compound  symmetry  system  method  WF [eV]
Au8Ag  -  (110) film, about 12 Å thick ({100} on the underlying cubic axes), with Pt for the outermost Au  PBEsol  5.89
intermetallic La₂InGa  Fm3̄m  (110) surface, 10.8 Å film  PBEsol  2.86
intermetallic La₂Ir₂Cu  Immm  (100) surface, 4.3 Å film  PBEsol  2.75
indium gallium nitride In₂GaN₃  P3̄m1  (101̄0) surface, 5.5 Å film  optB86b-vdW  5.26
RuTlTeO₆  P312  (112̄0) surface, 7.9 Å film  r2SCAN  6.07
Sr2IrN2  I4/mmm  (001) surface, 18.6 Å film  HSE06  1.35
strontium gold phosphide SrAuP  -  thin (100)-oriented layer, about 8 Å thick (on the ordered crystal's own axes)  PBEsol  3.18
intermetallic Ta₂Ru  P4/mmm  (110) surface, 6.7 Å film  HSE06  4.64
niobium molybdenum selenide NbMoSe₄  -  atomically thin sheet  r²SCAN+D3(BJ)-ATM  5.63
intermetallic Nb₅Ga₃  -  thin (101)-oriented layer, about 11 Å thick, with Hf for the outermost Nb  r2SCAN  3.76
NbCoP  Pnma  (100) surface, 12.1 Å film  MS-PBEl  4.58
ruthenium monoboride (RuB)  P6₃/mmc  (101̄0) surface, 9.8 Å film  vdW-DF-C09  5.16
intermetallic RuNi₃Al₄  P4/mmm  (110) surface, 4.2 Å film  r²SCAN+rVV10  4.89
intermetallic V₂Sn  I4/mmm  (100) surface, 6.5 Å film  mBEEF  3.93
Hf₂Zr₂S₅Te₃  Pm  atomically thin sheet, 3 layers  HSE06+D3(BJ)  5.07
intermetallic Co₂NiAgAl₄  Cmmm  (100) surface, 15.1 Å film  r2SCAN  4.01
calcium gold germanide Ca₅Au₄Ge  P4/mmm  (110) surface, 5.0 Å film  PBEsol  2.63
intermetallic ErZn  -  thin (110)-oriented layer, about 7 Å thick, with Lu for the outermost Er  PBEsol  3.75
VW₂GeSi₅  Fmm2  (100) surface, 9.0 Å film  r2SCAN  4.24
strontium calcium germanide SrCaGe  P6̄2m  (101̄0) surface, 13.9 Å film  AM05  0.93
Hf2InC  R3m  (11-20) surface, 4.9 Å film  r2SCAN  3.65
barium palladium tin antimonide BaPd₂SnSb  P4/nmm  (100) surface, 7.0 Å film  PBEsol  3.61
InAl8  I4/mmm  (100) surface, 8.8 Å film  MS1  3.75
intermetallic MgLaAgIn  F4̄3m  (110) surface, 10.3 Å film  HSE06  3.55